Computed values

Crystal  Space group  Method  Room-temperature resistivity [μΩ cm]
BaHg$_{2}$  No. 191  DFT-r2SCAN  48.0
Ti$_{2}$TcRu  No. 123  DFT-r2SCAN  13.8
Ni5Be4Si3  R-3m  DFT-r2SCAN  7.2
ScBe$_{5}$  No. 191  DFT-r2SCAN  9.4
Li2PdSn  F-43m  DFT-r2SCAN  8.3
LuMgNiAl3  Cmcm  DFT-r2SCAN  13.9
intermetallic PrPd4Ag5  No. 123  DFT-PBEsol  9.1
TiNbCu$_{2}$Ga$_{4}$  No. 139  DFT-PBEsol  11.5